Calculated properties

Compound	Case	Theory	Remark	VBM depth below vacuum [eV]
Bi2Te3	sheet, -1% biaxial strain in its plane	PBEsol	-	5.3
MoTe4Br	freestanding sheet, ΔL/L_0 = +2% along the in-plane direction orthogonal to a shortest lattice vector, other dimensions clamped	r2SCAN	-	5.2
SnO	freestanding sheet	PBE+SOC	-	5.5
Sn2HfS5Se	freestanding sheet, both in-plane lattice constants changed by -1.5%	HSE06@PBE	doubtful	6.8
BiSbI6	freestanding sheet	HSE06@PBE	-	6.5
CdI2	freestanding sheet, both in-plane lattice constants changed by +0.8%	MS2	-	6.6
SnSSe	freestanding sheet, both in-plane lattice constants changed by +4.8%	PBE+D3(BJ)	doubtful	6.4
Ga3As2N	freestanding sheet	PBEsol	-	4.7
CdPb5O6	sheet, +1% uniaxial strain in its plane, at right angles to a shortest lattice vector	PW91	doubtful	4.6
SnHfSeS3	freestanding sheet, ΔL/L_0 = +1.6% along the in-plane direction orthogonal to a shortest lattice vector, other dimensions clamped	HSE06	-	7.0
PtSSe	sheet	HSE06@PBE	doubtful	6.6
GeSSe	freestanding sheet	PBE	doubtful	6.0
InScTe3	sheet	HSEsol	doubtful	5.3
Cd2PI	freestanding sheet, lattice fixed to that of Cd2AsI	PBE	doubtful	4.5
Sc2Se2Te	sheet	revPBE	doubtful	5.3
Ge4NBr4Cl	freestanding sheet	PBEsol	doubtful	5.7
GeSb2STe3	freestanding sheet	HSE06	doubtful	4.6
Bi2MgSe4	freestanding sheet	r2SCAN	-	5.3
Sb2S3	freestanding sheet, both in-plane lattice constants changed by -1%	PBEsol	-	5.7
GaInTe2	freestanding sheet	r2SCAN	doubtful	5.6
Bi2SSeTe	sheet	PBEsol	doubtful	5.9
SnZrS4	freestanding sheet, uniaxial strain of +3% in the sheet plane, transverse to the shortest primitive vector	HSE06@PBE	-	7.1
Ge2TeSe	freestanding sheet, +2% uniaxial strain along the shortest lattice vector, other dimensions fixed	rSCAN	doubtful	4.7
WSTe	sheet	PBE0@PBE	doubtful	4.9
Bi2As2SeTe5	freestanding sheet	PBEsol	doubtful	4.9
GeSb2Te4	freestanding sheet	PBE	doubtful	5.1
ZrHfO3Te	freestanding sheet, uniaxially strained by +1% along a shortest lattice vector	PBE	doubtful	5.1
InSbSeTe2	freestanding sheet	LAK	-	5.0
Pb2SSe	freestanding sheet	PBEsol	doubtful	4.4
HfSeTe	freestanding sheet, both in-plane lattice constants changed by +3%	PBEsol	doubtful	4.8
V2O5	sheet, +1.5% biaxial strain in its plane	PBE	-	8.7
Bi2InSbTe6	sheet, +2% biaxial strain in its plane	rSCAN	doubtful	5.5